First-principles data

Ru4NiCu3Al8 (Amm2), +1% biaxial strain in the (010) plane | PBEsol | density of electronic states g(E) within roughly 0.4 eV on either side of the Fermi level: 0.355 states/eV per atom | strain energy per atom: 2.248 meV per atom | avg. in-plane stress (+ = tension): 2.845 GPa
intermetallic FeIr3 (Pm-3m), uniaxial [001] strain of +1.6%, laterally clamped | BEEF-vdW | density of electronic states g(E) within roughly 0.4 eV on either side of the Fermi level: 1.132 states/eV per atom | maximum local spin moment: 2.763 Bohr magnetons | strain energy per atom: 4.438 meV per atom | uniaxial stress (tension positive): 6.346 GPa